Formula  Space group  Functional  Result
HfPd6Au5  Cmmm  r2SCAN  interband contribution to ε2 at 0.5 eV 56; interband contribution to ε2 at 0.75 eV 44; interband contribution to ε2 at 1 eV 27; interband contribution to ε2 at 1.25 eV 26; interband contribution to ε2 at 1.5 eV 26; interband contribution to ε2 at 2 eV 24
Mg3AuAl3Ge2  P-62m, no. 189  r2SCAN  interband contribution to ε2 at 3 eV 31; interband contribution to ε2 at 5 eV 6.5
TaFe4Pd  F-43m  r2SCAN  interband contribution to ε2 at 3 eV 14; interband contribution to ε2 at 5 eV 10
CaNiAg  Imma, no. 74  r2SCAN  interband contribution to ε2 at 3 eV 7.7; interband contribution to ε2 at 5 eV 2.9
BiSc2O2  I4/mmm  r2SCAN  interband contribution to ε2 at 0.5 eV 14; interband contribution to ε2 at 0.75 eV 2.7; interband contribution to ε2 at 1 eV 1.0; interband contribution to ε2 at 1.25 eV 0.47; interband contribution to ε2 at 1.5 eV 1.1; interband contribution to ε2 at 2 eV 3.9
Na3PdAs3  C2/m, no. 12  r2SCAN  interband contribution to ε2 at 0.5 eV 19; interband contribution to ε2 at 0.75 eV 18; interband contribution to ε2 at 1 eV 10; interband contribution to ε2 at 1.25 eV 7.3; interband contribution to ε2 at 1.5 eV 5.6; interband contribution to ε2 at 2 eV 5.4
Sc2AgAu  P4/mmm  r2SCAN  interband contribution to ε2 at 0.5 eV 70; interband contribution to ε2 at 0.75 eV 21; interband contribution to ε2 at 1 eV 9.3; interband contribution to ε2 at 1.25 eV 6.3; interband contribution to ε2 at 1.5 eV 7.2; interband contribution to ε2 at 2 eV 5.5
LaIrP  I41md, no. 109  r2SCAN  interband contribution to ε2 at 0.5 eV 23; interband contribution to ε2 at 0.75 eV 20; interband contribution to ε2 at 1 eV 21; interband contribution to ε2 at 1.25 eV 22; interband contribution to ε2 at 1.5 eV 20; interband contribution to ε2 at 2 eV 16
Hf2TaGe6  C222  r2SCAN  interband contribution to ε2 at 0.5 eV 46; interband contribution to ε2 at 0.75 eV 31; interband contribution to ε2 at 1 eV 32; interband contribution to ε2 at 1.25 eV 29; interband contribution to ε2 at 1.5 eV 31; interband contribution to ε2 at 2 eV 30
Mg2Rh2AgZn5  P4/mbm, no. 127  r2SCAN  interband contribution to ε2 at 0.5 eV 90; interband contribution to ε2 at 0.75 eV 73; interband contribution to ε2 at 1 eV 55; interband contribution to ε2 at 1.25 eV 35; interband contribution to ε2 at 1.5 eV 23; interband contribution to ε2 at 2 eV 14
La5BiTe4  I4/mmm, no. 139  r2SCAN+rVV10  interband contribution to ε2 at 0.5 eV 10; interband contribution to ε2 at 0.75 eV 3.0; interband contribution to ε2 at 1 eV 2.0; interband contribution to ε2 at 1.25 eV 2.9; interband contribution to ε2 at 1.5 eV 3.2; interband contribution to ε2 at 2 eV 4.8
V6CN3  R3  r2SCAN  interband contribution to ε2 at 3 eV 14; interband contribution to ε2 at 5 eV 9.7
Sr2Mg6Sn3  P-62m, no. 189  r2SCAN  interband contribution to ε2 at 3 eV 18; interband contribution to ε2 at 5 eV 3.4
YSe2  P4/nmm, no. 129  r2SCAN  interband contribution to ε2 at 3 eV 2.2; interband contribution to ε2 at 5 eV 13
Hf3Ir3GaGe2  P-62m  r2SCAN  interband contribution to ε2 at 3 eV 18; interband contribution to ε2 at 5 eV 11
Ti10GaSb6  P-31m, no. 162  r2SCAN  interband contribution to ε2 at 0.5 eV 64; interband contribution to ε2 at 0.75 eV 49; interband contribution to ε2 at 1 eV 38; interband contribution to ε2 at 1.25 eV 29; interband contribution to ε2 at 1.5 eV 22; interband contribution to ε2 at 2 eV 16